First-principles data

At the rVV10 level, C16H10ZnN4O2 in P-1, #2 shows an atomic volume of 9.9 Å3/atom.